Simulation summary

Q: What does r²SCAN give for Pt3Si in I4/mcm?
A: The electron occupation of the 5d subshell per platinum atom is 9.0, the Pt 5d-band center vs. EF (occupied states) is -3.91 eV, the electron occupation of the 3p subshell per silicon atom is 2.6 and the Si 3p-band center vs. EF (occupied states) is -5.86 eV.

Q: What does r²SCAN give for Ca6Ir5Al7 in P6_3/mcm, #193?
A: The electron occupation of the 5d subshell per iridium atom is 8.4, the Ir 5d-band center vs. EF (occupied states) is -2.48 eV, the electron occupation of the 3p subshell per aluminum atom is 2.5 and the Al 3p-band center vs. EF (occupied states) is -2.90 eV.

Q: What does r²SCAN give for La2InSn in Amm2, #38?
A: The electron occupation of the 5p subshell per indium atom is 2.2, the In 5p-band center vs. EF (occupied states) is -1.61 eV, the electron occupation of the 5s subshell per tin atom is 1.3, the Sn 5s-band center vs. EF (occupied states) is -7.25 eV, the electron occupation of the 5p subshell per tin atom is 2.9 and the Sn 5p-band center vs. EF (occupied states) is -1.92 eV.

Task: estimate the r²SCAN result for Mg4AgZn3 in R-3m, #166.
Answer: electron occupation of the 4d subshell per silver atom 9.9, Ag 4d-band center vs. EF (occupied states) -5.60 eV, electron occupation of the 3d subshell per zinc atom 10 and Zn 3d-band center vs. EF (occupied states) -7.73 eV

Task: estimate the r²SCAN result for cubic SrRuO3 in Pm-3m, #221.
Answer: electron occupation of the 4d subshell per ruthenium atom 5.9, Ru 4d-band center vs. EF (occupied states) -4.35 eV, electron occupation of the 2p subshell per oxygen atom 5.0 and O 2p-band center vs. EF (occupied states) -4.60 eV

Task: estimate the r²SCAN result for Sr2InNbO6 in C2/m, #12.
Answer: electron occupation of the 2p subshell per oxygen atom 5.1 and occupied O 2p band center relative to the valence band maximum -1.66 eV

Task: estimate the r2SCAN+rVV10 result for C3H5N2O4PZn in P2_1/c, #14.
Answer: electron occupation of the 3d subshell per zinc atom 9.9, occupied Zn 3d band center relative to the valence band maximum -4.31 eV, electron occupation of the 2p subshell per carbon atom 2.7, occupied C 2p band center relative to the valence band maximum -4.74 eV, electron occupation of the 3p subshell per phosphorus atom 1.1 and occupied P 3p band center relative to the valence band maximum -5.59 eV

Q: What does r2SCAN+rVV10 give for C18H14BrN3O2 in P-1, #2?
A: The electron occupation of the 2p subshell per nitrogen atom is 3.1, the occupied N 2p band center relative to the valence band maximum is -5.63 eV, the electron occupation of the 4p subshell per bromine atom is 5.0 and the occupied Br 4p band center relative to the valence band maximum is -2.70 eV.